## BaZnOS [Pca2$_1$], (100) face, 12.5 Å slab
HSE06 results
electron affinity χ: 1.73 eV

## CsAcS$_2$ [R3m], (11$\bar{2}$0) face, 4.4 Å slab
HSE06 results
computed lowest direct bandgap: 3.343 eV

## BeCdSSe [P3m1], neutral S vacancy ($\mathrm{V_{S}}$), 36-atom cell, μ$_i$ = μ$_i$(pure element)
LDA results
remark: doubtful: it includes the strain energy of another functional's geometry
defect formation energy: 3.45 eV

## D019 Fe$_3$Ga, (10$\bar{1}$0) face, 13.2 Å slab
HSE06 results
remark: doubtful
WF: 4.49 eV

## Sc$_5$Se$_4$ [I4/m], neutral Se vacancy ($\mathrm{V_{Se}}$), 27-atom simulation cell, Sc-rich chemical potentials
PBEsol results
defect formation energy: 1.36 eV

## HfZrTi6Mn4 [I4/mmm]
PET-OMat-S (machine-learned potential) results
atomic volume: 15.5 Å3/atom

## Ti$_8$CdCu$_3$ [C2/m]
r2SCAN results
average bond length from Cu to its 12 closest atoms: 2.820 Å
average bond length from Cd to its 12 closest atoms: 2.858 Å

## Ti$_2$InN [P6$_3$/mmc], (11$\bar{2}$0) face, 7.6 Å slab
r2SCAN results
WF: 3.52 eV

## Ti$_2$MoAl$_3$ [Cmmm]
EAM (force field) results
lowest zone-center optical phonon frequency (negative if imaginary): 121.3 cm-1

## RbKAuSb [Ama2], neutral K vacancy ($\mathrm{V_{K}}$), 32-atom cell, μ$_i$ = μ$_i$(pure element)
PBEsol results
remark: doubtful
defect formation energy: 1.41 eV

## Cs$_2$TeCl$_4$I$_2$ [I4/mmm], neutral I-on-Te antisite ($\mathrm{I_{Te}}$), 36-atom simulation cell
HSE06 results
mean outward relaxation of the nearest neighbours around the defect: -0.050 Å
maximum atomic displacement in the host lattice: 0.365 Å

## Y6N5F [C2/m], (010) surface, 10.3 Å film
r2SCAN results
γ$_{surf}$: 2.54 J m-2

## Ba4Ga3Ge [Pmm2], neutral Ba vacancy (next to 8 Ba, 5 Ga and 2 Ge), 32-atom cell
HSE06 results
DOS within ~0.4 eV of E$_F$: 0.644 states/eV per atom

## RbBS$_3$ [P2$_1$/c], (001) face, 8.4 Å slab
HSE06 results
average nearest-neighbor distance: 2.169 Å
distance between the top and bottom atomic planes of the slab: 9.865 Å
minimum distance between any two atoms: 1.748 Å

## HfTaSe [P4/nmm]
r2SCAN+D3(BJ) results
length of lattice vector a: 3.486 Å
lattice constant c: 9.733 Å
crystal density: 12.31 g/cm^3
average nearest-neighbor distance: 2.739 Å
average bond length from Se to its 5 closest atoms: 2.720 Å

## Y2Zr2N3 [C2/m], (001) surface, 16.6 Å film
LDA (VWN) results
remark: doubtful: it includes the strain energy of another functional's geometry
γ$_{surf}$: 1.94 J m-2

## Sr$_2$Ca$_2$SO$_3$ [Imm2]
vdW-DF-C09 results
direction-averaged hole mass m$_h$ (harmonic mean): 1.104 m_e

## SrCaAuAg [F$\bar{4}$3m]
HSE06 results
remark: doubtful: it includes the strain energy of another functional's geometry
heat of formation: -0.43 eV/atom

## Ti4MoRu3 [P4/mmm], Nb substituting for Ti (next to 8 Ru), 1 in 16
r2SCAN+D3(BJ) results
substitutional energy: 0.82 eV

## MgScPt [Pnma], (001) surface, 4.1 Å film
PBEsol results
WF: 2.94 eV

## BaScIrO$_6$ [P312], neutral Li at an interstitial site ($\mathrm{Li_{i}}$), 27-atom simulation cell
r2SCAN results
maximum atom-resolved spin moment: 1.077 μB

## BaZn$_2$Bi$_2$ [P$\bar{3}$m1], (10$\bar{1}$1) face, 3.6 Å slab
HSE06 results
computed band-gap energy: 0.62 eV

## Zr2Pt3NiSi4 [P-4m2], neutral Ni vacancy, 40-atom cell
SOGGA results
remark: doubtful: the average over energy may be far from the value at the Fermi level itself, and can even change the other way
DOS within ~0.4 eV of E$_F$: 0.373 states/eV per atom

## monoclinic Al₄As₄GaInSb₂ [Cm]
PET-OMAD-S (machine-learned potential) results
G$_{VRH}$: 30.86 GPa
polycrystalline Young's modulus (Hill): 78.56 GPa
ω$_{max}$(Γ) of the simulation cell: 351.7 cm-1
excess enthalpy over a mechanical mixture of Cm InGaAl$_4$Sb$_6$ and Cm InGaAl$_4$As$_6$: 19.85 meV per atom
Poisson's ratio (Voigt–Reuss–Hill average): 0.273
Vickers hardness (empirical model): 4.659 GPa

## tetragonal GeP [I4mm], (110) face, 5.0 Å slab
r2SCAN results
average nearest-neighbor distance: 2.419 Å
distance between the top and bottom atomic planes of the slab: 2.805 Å
minimum distance between any two atoms: 2.419 Å

## LaPtBi [P6$_3$mc], neutral La vacancy ($\mathrm{V_{La}}$), 54-atom cell, μ$_i$ = μ$_i$(pure element)
SG4 results
remark: doubtful: it includes the strain energy of another functional's geometry
defect formation energy: 3.76 eV

## In2Si2O7 [C2/m], Mn substituting for In, 1 in 6
r2SCAN+rVV10 results
substitutional energy: 0.07 eV

## Pd$_4$Au$_5$, (100)-cut slab, ~8 Å thick ({110} of the parent cubic lattice), outermost Au replaced by Ag
LDA results
DOS within ~0.2 eV of E$_F$: 0.820 states/eV per atom

## InAlSe$_3$ [Cc], Zn on the In site ($\mathrm{Zn_{In}}$), 1 out of 6
LDA results
computed maximum gap around the Fermi energy: 0.981 eV
computed HOMO-LUMO energy gap ΔE$_{HL}$: 0.000 eV

## KNaLiLaI$_6$ [R3]
MACE-MPA-0 (machine-learned potential) results
G$_{VRH}$: 4.91 GPa
polycrystalline Young's modulus (Hill): 13.03 GPa
elastic stiffness constant C$_{11}$: 20.52 GPa
elastic stiffness constant C$_{12}$: 10.13 GPa
elastic stiffness constant C$_{13}$: 8.51 GPa
elastic stiffness constant C$_{33}$: 18.41 GPa

## Hf$_5$ZrAlAs$_2$ [Amm2]
HISS results
computed band-gap energy: 0.00 eV

## Ga$_6$As$_5$N [P31m]
PBEsol results
computed band-gap energy: 0.00 eV